Simulation summary

We ran HSE06 on r²SCAN geometries on SnO2 (P42/mnm) with F on 2.08% of the O sites (1.1×10²¹ cm⁻³) (periodic array of neutral dopants, at the undoped r2SCAN lattice, no spin-orbit coupling) (remark: this method missed its lab check) and found that its calculated change in Eg on adding as many electrons to the undoped host in jellium is -0.113 eV, its blue shift of the absorption edge of the undoped host at the same electron concentration in jellium is 1.437 eV, its electron optical effective mass (undoped host, same electron concentration, jellium background) is 0.377 m_e and its unscreened ħω_p (undoped host, same electron count, jellium background) is 2.05 eV.
We ran r²SCAN+rVV10 on a (100) slab in vacuum with 4 cation layers cleaved from bulk rock-salt GaN (space group Fm-3m) (bare) (remark: not checked against measurements) and found that its ECoN in cation layer 1 from the surface (mean of both sides) is 5.0 and its ECoN in cation layer 2 from the surface (mean of both sides) is 6.0.
When the reaction N-H* + Mo(NMe2)4 → N-Mo(NMe2)3* + HNMe2 (Mo(NMe2)4 = tetrakis(dimethylamido)molybdenum) at a full inhibitor layer of acetylacetone (enol) (bound by Hacac + NH2* → C5H7O2* + NH3; 3.4 per nm²), less one molecule per cell, on a-Si3N4 slab terminated by NH2 (4.3 nm⁻²) and NH (4.3 nm⁻²) (1.16 nm² cell, gas at 10 Pa) is calculated with transition-state theory on HSE06-D3(BJ)//r²SCAN+rVV10 (remark: not checked against measurements; its edge-sharing tetrahedra may be unusually reactive; its electronic state is in doubt; one patch of a glass that a learned potential made; the slab has a lower form; with estimated vibrations), the lg(k_rev/s⁻¹), T = 250 °C is 2.1.
When the reaction CuI* → Cu* + I* on Al-terminated θ-CuAl2(001) precovered with 10.9 Al per nm² (1.46 nm² cell) is calculated with harmonic transition-state theory on r²SCAN+rVV10//rev-vdW-DF2 (remark: the same calculation in rev-vdW-DF2 missed its lab check on clean surfaces' barriers; the saddle has no imaginary mode on a rigid slab), the log10(k_rev/s⁻¹) at 300 °C, per site at unit coverages is 7.0 and the log10 of the reactive sticking probability at 300 °C is 0.0.
When substitutional vanadium in α-Ti (#194) is calculated with DFT (PBEsol) (remark: this method missed its lab check), the P_min, lowest principal value of the elastic dipole tensor Pij (P > 0 for expansion) is -2.9 eV, the intermediate principal elastic dipole component (sign convention: positive = expansive) is -2.9 eV and the largest principal value of the elastic dipole tensor (positive for lattice expansion) is -2.4 eV.
We ran ωB97M-V//ωB97X-D3(BJ) on the gas-phase dissociation MoCl5(AsH3)⁺ (in loosely held pieces) → MoCl4(AsH3) + Cl⁺ (remark: not checked against measurements) and found that its dissociation energy (T = 0 K) is 6.67 eV.
We ran r²SCAN+rVV10 on a 0°-aligned InSe bilayer with one layer shifting laterally from AbbA BccB to AbbA CaaC registry (at -2% biaxial strain, sites lettered from the bottom, anions in capitals) (remark: not checked against measurements) and found that its lattice constant (fixed at the monolayer value under this strain) is 3.925 Å, its electrostatic potential step change (top − bottom, in vacuum) is 13.0 mV, its 2D switchable OOP polarization (half the absolute change in dipole moment per area) is 0.058 pC/m, its binding energy per area between adjacent layers is 14.89 meV/Å², its barrier to relative in-plane translation of the layers is 16.41 meV per unit cell and its interlayer slip barrier per unit interface area is 1.230 meV/Å².
We ran transition-state theory on rev-vdW-DF2//r²SCAN+rVV10 on the reaction RuO4 → RuO4* (with its Ru=O added across a bond of the surface's Si, which opens) on dried a-SiO2 with strained, exposed Si sites and 1.4 free OH/nm² (1.45 nm² cell, gas at 10 Pa) (remark: this method missed its lab check on sticking probabilities; no saddle was found; one patch of a glass that a learned potential made; the slab has a lower form) and found that its log10(forward TOF / s⁻¹) at 250 °C, without the back reaction is 4.2.
We ran hybrid DFT (HSE06) on the point defect Ag_{i} in 4H-SiC (net spin 1 μB at charge 0 and 0 μB at charge -1, in a metastable form at charge -1) (remark: one charge is never the lowest (negative U); such energies were too low in their lab check) and found that its Eem^vert (e⁻ capture, initial q = 0) is 0.13 eV, its Franck-Condon photoionization energy for electron release from charge -1 is 1.05 eV, its vertical photoluminescence energy for hole capture at charge -1 is 2.09 eV and its vertical optical ionization energy, hole to the valence band, initial charge state 0 is 3.01 eV.
We ran r²SCAN on r²SCAN+rVV10 geometries on the reaction Al-O + H2O → Al-OH + H-O of one molecule with one Al-O bond in amorphous Al2SiO5 network (at one 1.8 Å bond picked as typical, with the attacked Al bonded to 4 O, and the leaving O to 3 Al at angles of 123° and 127° to the bond) (remark: barely checked against measurements; a learned potential made the glass; other bonds change too; probably about 0.2 eV too low, to judge by coupled cluster on molecules; the search is unsure in glasses with a metal; the attacked bond doesn't fully break) and found that its TS energy (relative to the isolated molecule and bare glass) is 1.89 eV and its activation energy relative to the molecule's lowest-energy state next to the bond is 0.98 eV.
When an ordered monolayer of the alcohol C4H10O (R-OH → RO* + ½ H2, R = butyl) on clean Ru(0001) (3.97 molecules per nm², 1 per cell) is calculated with BEEF-vdW on rev-vdW-DF2 geometries (remark: this kind of calculation missed its lab check; such changes were mostly too negative), the work-function modification Δϕ due to the coating is -1.78 eV.
When the point defect Fe_{i} in Ge (charge +1, 3 unpaired electrons) is calculated with r²SCAN + T-matrix (remark: not checked against measurements; leaves out scattering by the defect's spin or reorientation; rough, as its electronic state depends on the k-points; rough, as an atom is too loosely held to be harmonic), the resonant frequency of phonon–defect scattering is 1.0 THz.
We ran rev-vdW-DF2 on the band of the O-H stretch of OH bonded to two Zr (5 modes per cell) at the reacting site before the step O-H* + HfCl4 → O-HfCl3* + HCl on hydroxylated monoclinic ZrO2(-111), with 4.5 bridging OH per nm² (1.3 nm² cell) and found that its mean length of the bonds involved in the stretch is 0.975 Å.
When BOC(CH3)(CHC(CH3)(O))_ad → acac_ad + B_ad on iridium (111) (acac: acetylacetonate) is calculated with rev-vdW-DF2, the transition-state B–O bond length for the bond being broken is 2.11 Å, the magnitude of the TS imaginary frequency with the slab atoms held fixed is 95 cm-1, the q_ads(TS), net Bader charge is 0.18 e and the zero-point energy contribution to the forward activation barrier is -0.04 eV.
We ran ωB97M(2)//PBE0-D3(BJ) on the gas-phase reaction Hf(NMe2)3(OMe) → HfH(NMe2)3 + HCHO (remark: not checked against measurements) and found that its reaction enthalpy ΔHr at T = 298 K is 248.9 kJ mol⁻¹.
We ran r²SCAN+rVV10 on tBuNH2 adsorbed on bare Co(0001) (coverage 1.19 per nm², intact) and found that its net QTAIM charge of the adsorbate is 0.06 e, its work function shift upon adsorption is -1.46 eV and its modulus of the adsorbate's Hirshfeld-projected spin magnetic moment is 0.05 Bohr magnetons.